{"compound": "LiBr", "system": "Li migration by the vacancy mechanism, rock-salt, charge -1", "method": "CCSD(T) embedded in RPA+", "barrier height for a single migration step of 3.87 Å (shortest jump length) [eV]": 0.37}
{"compound": "Ca3Al2O6 (C3A)", "space_group": "I4/mmm, tetragonal", "system": "Si_Al center, under the most favorable growth conditions for the defect", "method": "r²SCAN with HSE06 band edges", "defect formation energy of the +1 charge state for EF at the valence band edge [eV]": -1.79}
{"compound": "Mg2ZnAs2", "space_group": "P3m1", "system": "(10-10) surface, ending in half a plane of Mg over ZnAs, from the bulk band edges", "method": "HSE06 hybrid DFT", "ionisation energy [eV]": 4.23}
{"compound": "Gd0.25Y0.75NbO4", "space_group": "C2/c", "system": "random alloy", "method": "r2SCAN meta-GGA", "mean Gd–O NN distance [Å]": 2.39, "mean Y–O NN distance [Å]": 2.36}
{"compound": "Ge (germanium)", "system": "interstitial Si diffusion, q = 0", "method": "r2SCAN meta-GGA", "ΔEm for 3D migration [eV]": 0.56}
{"compound": "GdTa3O9", "space_group": "C2/m", "system": "neutral O vacancy, site 8j at 0.09 0.21 0.57, O-rich", "method": "r2SCAN meta-GGA", "formation energy of the unrelaxed defect [eV]": 5.76, "total magnetic moment change ΔM [μ_B]": 0.0}
{"compound": "YZnSn2(112) surface", "space_group": "P4/nmm, tetragonal", "system": "top layer Sn, then Y2Zn2Sn2", "method": "r2SCAN meta-GGA", "outward relaxation of surface Sn atoms relative to the slab center [Å]": 0.11}
{"compound": "HgCdTeSe", "space_group": "R3m", "system": "Cd vacancy", "method": "r²SCAN+rVV10 with HSE06 band edges", "acceptor ionization energy (0/1-) [eV]": 0.03, "(0/1-) charge transition level below the CBM [eV]": 0.38, "(1-/2-) charge transition level above the VBM [eV]": 0.10, "(1-/2-) charge transition level below the CBM [eV]": 0.30}
{"compound": "LuCo0.5V0.5O3", "space_group": "Pnma, orthorhombic", "system": "random solid solution", "method": "HSE06 hybrid DFT", "theoretical E_gap [eV]": 2.00}
{"compound": "Eu2AuGe3", "space_group": "Fmmm", "system": "(111) surface, ending in 2 Ge over 2 Eu", "method": "r2SCAN meta-GGA", "E_vac − EF [eV]": 3.82}
{"compound": "Rh6Sn4B(0001) surface", "space_group": "P6_3/mmc, hexagonal", "system": "top layer a half-occupied layer of Sn, then 3 Rh", "method": "r2SCAN meta-GGA", "outward relaxation of surface Sn atoms relative to the slab center [Å]": -0.06}
{"compound": "BaSiO3", "space_group": "P212121", "system": "Al on Si's site", "method": "r²SCAN with HSE06 band edges", "no. of unpaired e⁻ (charge +1)": 0.00, "no. of unpaired e⁻ (charge 0)": 1, "no. of unpaired e⁻ (charge -1)": 0.00}